First-principles data

[PBEsol] Zn2HgS2Se (11-20) (P3m1, No. 156), 4.0 Å film: calculated min. direct gap = 1.975 eV